PET-MAD-S 1.6 (machine-learned potential) gives tetragonal Ga5P4As (space group I-4m2, tetragonal) a volume of 21 Å³/atom.